First-principles data

- Sc5InN6 in P2/m, No. 10, uniaxial ε_[010] = +2%, ε_⊥ = 0: r2SCAN meta-GGA m_h* (harmonic average over directions) 0.476 m0, ΔE vs. the undeformed cell 5.979 meV/atom, stress along the uniaxial loading direction (positive for tension) 8.093 GPa
- YSc2Al2N5 in R3m, No. 160: DFT-LDA (remark: doubtful: the gap is so narrow that the bands may be inverted) m_h* (harmonic average over directions) 0.431 m0
- Ga4AlP5 in R3m, -0.75% biaxial strain in the (0001) plane: DFT-LDA m_h* (harmonic average over directions) 0.237 m0, ΔE vs. the undeformed cell 1.535 meV/atom, mean in-plane stress (negative in compression) -1.571 GPa
- W4S7Se in Cm: GFN1-xTB (tight binding) m_h* (harmonic average over directions) 0.676 m0